First-principles data

At the r²SCAN level, interstitial N at the Σ3 (111)[1-10] symmetric tilt grain boundary in CsCl-type NiAl (7.04 solute atoms per nm²) shows a d$_{min}$(N-Ni) of 1.90 Å, a d$_{min}$(N-Al) of 2.03 Å, a N solute Bader net charge of -2.16 e and an expansion normal to the boundary relative to the clean boundary of 0.10 Å.